Computed values

monoclinic hafnia in P2_1/c, Nb(Hf)–F(i), charge -2, spin 1, about C1 symmetry, nucleus: Hf with 7 O at 2.03 to 2.35 Å and 1 F at 2.27 Å, 3.38 Å from the atom with the most spin; DD-PBE0 on HSE06 geometries (remark: hardly checked against measurements for such a metal; the isotropic part lacks core polarization); isotropic component of the ¹⁷⁷Hf hyperfine tensor: 5.27 MHz; ¹⁷⁷Hf anisotropic hyperfine parameter b (A∥ = a + 2b): -0.14 MHz